DFT results

Calculations on an O atom (bonded to 1 In and 2 Ga at 1.89 to 2.15 Å) in reduced-density amorphous InGaZnO4 (ρ = 4.75 g cm⁻³) (pristine, quenched model 2) with HSE06 on r²SCAN geometries (remark: such values missed their lab check; a learned potential made the glass) yield a C_Q(¹⁷O) of 4.09 MHz.